HfZr$_{3}$NbN$_{5}$ (I4mm), neutral C$_{i}$, 50-atom host supercell / HISS (remark: doubtful: the cells may differ in a second way, such as a distortion that only some of them made, so their differences needn't come from the stated change) / density of states within about 0.4 eV of the Fermi level 0.214 states/eV per atom
BaSrNiMoO$_{6}$ (F$\bar{4}$3m) / r2SCAN+rVV10 / volume 12.5 Å³/atom
Mn$_{4}$PSb$_{3}$ (Pm) / DFT (PBEsol) / net moment 0.95 μB/atom
Sc$_{6}$ZrSe$_{8}$ (I4/mmm), Te$_{Se}$ (6-fold site), site fraction 1/16 / PET-MAD-S 1.6 (machine-learned potential) / substitution energy 1.47 eV
MgI$_{2}$ (R$\bar{3}$m), two-dimensional structure, 3-layer stack / HISS / theoretical band gap 4.97 eV
Hf$_{2}$NbCN$_{2}$ (I4mm), Ta$_{Hf}$ (next to 4 C and 2 N), site fraction 1/10 / DFT (r2SCAN) / lattice constant a 3.187 Å / lattice constant c 13.61 Å / mean distance from the doped site to its 6 nearest neighbours 2.248 Å / change in volume per atom -0.682 %
Ba$_{2}$Ta$_{15}$O$_{32}$ (R$\bar{3}$) / DFT (r2SCAN) / density of states within about 0.4 eV of the Fermi level 0.176 states/eV per atom / shear modulus (Hill average) 78.86 GPa / Young's modulus (Hill average) 200.6 GPa / elastic constant C11 268.6 GPa / elastic constant C12 84.61 GPa / elastic constant C13 102.4 GPa
In$_{3}$Ga$_{2}$P$_{2}$As$_{3}$ (Cm), (010) facet, slab thickness = 6.2 Å / hybrid DFT (HSE06) / surface energy 0.66 J/m2